When the (11-20) surface of ZnPtAs2 [R3m] (6.0 Å film) is calculated with GGA-PBE, the work function is 4.9 eV. We ran optB88-vdW on a sheet of Hf₃S₅Se [Cm] (1L) and found that its electron affinity is 5.3 eV. When vacancy-ordered double perovskite rubidium hexachloropalladate(IV) is calculated with LDA+SOC (remark: doubtful), the hole mass (harmonic mean over directions) is 1.422 m_e. When the (001) surface of MnS2 [Pa-3] (5.5 Å film) is calculated with GGA-PBE, the largest spin moment on one atom is 2.903 μB. When the (101) surface of CuO [P42/mmc] (5.0 Å film) is calculated with GGA-PBEsol, the density of states within about 0.2 eV of the Fermi level is 0.653 states/eV per atom. When Ga2AlB2P5 [R3m] is calculated with PET-OMat-S (machine-learned potential), the elastic constant C44 is 54.09 GPa, the Poisson's ratio (Hill average) is 0.243, the Vickers hardness (empirical estimate) is 9.245 GPa, the longitudinal speed of sound in a polycrystal is 7.343 km/s, the transverse speed of sound in a polycrystal is 4.280 km/s and the elastic Debye temperature is 549.3 K. When a neutral vacant O site in O1-nickel(IV) oxide (27-atom host supercell, Ni-rich regime) is calculated with WC (remark: doubtful: it includes the strain energy of another functional's geometry), the formation energy is 0.7 eV. When Zn replacing Ga (site 2 of 2) in Ga₂In₂SSe₃ [P3m1] (1 of 8 replaced) is calculated with PBE+D3 (remark: doubtful), the net spin moment of the cell is 0.005 μB and the largest spin moment on one atom is 0.000 μB. We ran PET-MAD-S 1.6 (machine-learned potential) on Zn₂HgCd₂S₅ [R3m] and found that its bulk modulus is 63 GPa. When Au replacing Sn (site 2 of 2) in Sn₄Pb₂Se₃Te₃ [P2/m] (1 of 8 replaced) is calculated with r2SCAN meta-GGA (remark: doubtful: the cells may differ in a second way, such as a distortion that only some of them made, so their differences needn't come from the stated change), the lattice constant a is 7.602 Å, the lattice constant b is 4.377 Å, the lattice constant c is 10.94 Å, the mean distance from the doped site to its 6 nearest neighbours is 3.048 Å and the change in volume per atom is -0.637 %. When SnSi3O8 [C2/m] is calculated with GGA-PBEsol, the calculated widest gap near the Fermi level is 3.025 eV and the calculated gap between filled and empty levels is 3.025 eV. When Ta₆ZrC₇ [C2/m] is calculated with GGA-PBE, the lattice constant a is 5.514 Å, the lattice constant b is 3.185 Å and the lattice constant c is 18.32 Å.